## Y<sub>4</sub>Ti<sub>3</sub>O<sub>12</sub> [P-1, triclinic]
r2SCAN results
nearest neighbours (Ti–O): 1.78 Å
nearest neighbours (Y–O): 2.11 Å

## GaNbF6 [R-3]
r2SCAN shifted to the HSE06 gap results
refractive index at long wavelengths: 1.64
electronic permittivity: 2.68
refractive index at 589 nm: 1.67
birefringence at long wavelengths: 0.027
birefringence at 589 nm: 0.031
Abbe number: 24